First-principles data

MACE-MPA-0 (machine-learned potential) predicts that rhombohedral CaGa2P2O7 [R32, rhombohedral] (remark: without LO-TO splitting) has a top optical phonon of 942 cm⁻¹.
DFT (PBEsol) predicts that B2 PdCu (at 8 GPa) (remark: without LO-TO splitting) has a top optical phonon of 242 cm⁻¹.
DFT (r2SCAN) gives tetragonal BaIrGe [P4/nmm, tetragonal] (-3% biaxial strain in the (001) plane) (remark: without LO-TO splitting) a top optical phonon of 252 cm⁻¹.
PET-MAD-S 1.6 (machine-learned potential) gives cubic MgHfIrAl [F-43m, cubic] (remark: without LO-TO splitting) a top optical phonon of 337 cm⁻¹.